| Crystal | Space group | System | Functional | Remark | P 2p binding energy shift with respect to the pristine bulk [eV] |
|---|---|---|---|---|---|
| ZB indium monophosphide | - | nearest-neighbor Se_{P}–Vac_{In} pair, charge -2, atom: P with 3 In at 2.52 to 2.53 Å, 2.2 Å from the defect | PBEsol ΔSCF on r2SCAN geometries | such values missed their lab check, which had only other elements; one k-point can split like atoms by about 0.3 eV | -0.93 |
| zinc-blende GaP | F-43m | Cu on Ga's site, charge -2, atom: P with 1 Cu at 2.27 Å and 3 Ga at 2.32 Å, 2.3 Å from the defect | HSE06 ΔSCF on r2SCAN geometries | such values missed their lab check, which had only other elements; one k-point can split like atoms by about 0.3 eV | -1.08 |